Simulation summary

ZrHf7Si8 (Pmmm)
functional: r2SCAN
lattice constant a: 3.866 Å
lattice constant b: 7.551 Å
lattice constant c: 9.654 Å
density: 9.225 g/cm³
mean distance to the nearest neighbour: 2.699 Å
shortest distance from Zr to its first shell of neighbours: 2.713 Å

Pt3Hg (Pm-3m), -0.8% biaxial strain in the (111) plane
functional: r2SCAN
lattice constant a: 4.034 Å
density: 19.88 g/cm³
mean distance to the nearest neighbour: 2.834 Å
shortest distance from Pt to its first shell of neighbours: 2.834 Å
longest distance from Pt to its first shell of neighbours: 2.872 Å
strain normal to the (111) plane: 1.202 %

Rh$_{3}$PtNi$_{2}$Al$_{6}$ (P4mm)
functional: r2SCAN
lattice constant a: 2.953 Å
lattice constant c: 17.81 Å
density: 8.371 g/cm³
mean distance to the nearest neighbour: 2.542 Å
shortest distance from Pt to its first shell of neighbours: 2.639 Å
longest distance from Pt to its first shell of neighbours: 3.124 Å

SnPbSTe (Pmn21)
functional: rev-vdW-DF2
lattice constant a: 4.331 Å
lattice constant b: 12.01 Å
lattice constant c: 4.545 Å
density: 6.823 g/cm³
mean distance to the nearest neighbour: 2.834 Å
shortest distance from Pb to its first shell of neighbours: 2.702 Å

FeRhGe (P$\bar{6}$2m)
functional: PBEsol
lattice constant a: 6.441 Å
lattice constant c: 3.460 Å
density: 9.272 g/cm³
mean distance to the nearest neighbour: 2.463 Å
shortest distance from Ge to its first shell of neighbours: 2.396 Å
longest distance from Ge to its first shell of neighbours: 2.618 Å

Ru$_{2}$CoNiSi$_{8}$ (C2/m), -1% biaxial strain in the (001) plane
functional: PBE
lattice constant a: 13.93 Å
lattice constant b: 3.806 Å
lattice constant c: 6.430 Å
density: 5.389 g/cm³
mean distance to the nearest neighbour: 2.328 Å
shortest distance from Si to its first shell of neighbours: 2.184 Å

chalcopyrite CdSiAs2 (I-42d)
functional: PBE
lattice constant a: 5.978 Å
lattice constant c: 11.10 Å
density: 4.863 g/cm³
mean distance to the nearest neighbour: 2.465 Å
shortest distance from As to its first shell of neighbours: 2.396 Å
longest distance from As to its first shell of neighbours: 2.675 Å
measured: a = 5.884, c = 10.882 Å (chalcopyrite, 298 K), density = 5.12 g/cm³ (chalcopyrite, 298 K, X-ray)

LuNaSSe (I41md), +1% uniaxial strain along [110]
functional: PBE
lattice constant a: 5.629 Å
lattice constant c: 11.69 Å
density: 5.542 g/cm³
mean distance to the nearest neighbour: 2.732 Å
shortest distance from S to its first shell of neighbours: 2.654 Å
longest distance from S to its first shell of neighbours: 2.998 Å